MnPt5P (space group P4/mmm)
functional: SevenNet-l3i5 (machine-learned potential)
V/N: 15.3 A^3/atom

CoCaNaH6 (space group F-43m)
functional: SevenNet-0 (machine-learned potential)
V/N: 10.8 A^3/atom